Simulation summary

formula	symmetry	theory	volume [Å³/atom]
cubic perovskite AgMgF3	-	r2SCAN meta-GGA	12
Sr8Ca7PdO16	P-1, #2	r2SCAN0	15